First-principles data

[GGA-PBEsol] ZrPdAg [I4mm]: formation energy = -0.49 eV/atom
[r2SCAN+D3(BJ)] In₅Ga₃Te₄Se₄ [P3m1]: formation energy = -0.50 eV/atom
[r²SCAN] KLi₂LaBr₆ [R3]: formation energy = -2.10 eV/atom
[HSE] CdGa₂PbAs₄ [I-42m]: formation energy = -0.23 eV/atom
[mBEEF] KAsSe₃ [Immm] (remark: doubtful: it includes the strain energy of another functional's geometry): formation energy = -0.49 eV/atom
[HSE] TcOF₄ [C2/c] (remark: doubtful: it includes the strain energy of another functional's geometry): formation energy = -1.86 eV/atom
[LDA] NaYZn₂Ga₂ [P-3m1] (remark: doubtful: it includes the strain energy of another functional's geometry): formation energy = -0.34 eV/atom
[GGA-PBEsol] WHfSi3C5 [P3m1]: formation energy = 0.11 eV/atom
[HSE] Mg3Y3RhAgZn [P-6] (remark: doubtful: it includes the strain energy of another functional's geometry): formation energy = -0.47 eV/atom
[optB88-vdW] CaIr₂Al₇ [I4/mmm] (remark: doubtful: it includes the strain energy of another functional's geometry): formation energy = -0.61 eV/atom
[HSE] Ag₂HgBr₂I₂ [P1]: formation energy = -0.54 eV/atom
[PET-OMat-S (machine-learned potential)] MgSc₂Co [P4/mmm]: formation energy = -0.23 eV/atom
[r²SCAN] Hf₃MoSe₆ [R-3]: formation energy = -1.23 eV/atom
[LDA] HfNiSi₃ [P2/m] (remark: doubtful: it includes the strain energy of another functional's geometry): formation energy = -0.62 eV/atom
[LDA] In₃AsS₃ [Cm] (remark: doubtful: it includes the strain energy of another functional's geometry): formation energy = -0.45 eV/atom
[r²SCAN] KAu₂PO₄ [I-42m]: formation energy = -1.30 eV/atom
[r²SCAN] RuPd₃Ge₄ [Pm]: formation energy = -0.40 eV/atom
[GGA-PBEsol] Cu₃IrAl₈ [Pm-3m]: formation energy = -0.30 eV/atom
[OFR2] Ta₄NbV₃Fe₄ [P2/m]: formation energy = -0.13 eV/atom
[SevenNet-0 (machine-learned potential)] YF₃ [P6₃/mmc]: formation energy = -4.01 eV/atom [observed: YF3 (Pnma): formation enthalpy -1718.8 kJ/mol (298 K)]
[PET-MAD-S 1.6 (machine-learned potential)] AgAuGa₂Se₄ [Ama2]: formation energy = -0.40 eV/atom
[mBEEF] AgCuIn₄ [C2/m] (remark: doubtful: it includes the strain energy of another functional's geometry): formation energy = 0.00 eV/atom
[GGA-PBEsol] CuAgGeS3 [Cm]: formation energy = -0.29 eV/atom
[RPA@r2SCAN] LaH₂Cl [R-3m]: formation energy = -1.33 eV/atom
[GGA-PBEsol] MgSnCl₆ [P312]: formation energy = -1.26 eV/atom
[rVV10] Pt2NiCo3 [C2/m] (remark: doubtful: it includes the strain energy of another functional's geometry): formation energy = 0.01 eV/atom
[RPA@r2SCAN] BaSrAg2P2 [P-3m1]: formation energy = -0.85 eV/atom
[MS0] SrAg2Al3 [P6/mmm]: formation energy = -0.36 eV/atom
[RPA@PBEsol] NbMoRuCu [F-43m] (remark: doubtful: it includes the strain energy of another functional's geometry): formation energy = 0.19 eV/atom
[BEEF-vdW] Ba₂LuBiO₆ [C2/m]: formation energy = -2.53 eV/atom
[MS0] CoNi₇Si₂ [I4/mmm] (remark: not the ground state; doubtful: it includes the strain energy of another functional's geometry): formation energy = -0.14 eV/atom
[HSE] NbMoC₂ [P-6] (remark: doubtful: it includes the strain energy of another functional's geometry): formation energy = -0.18 eV/atom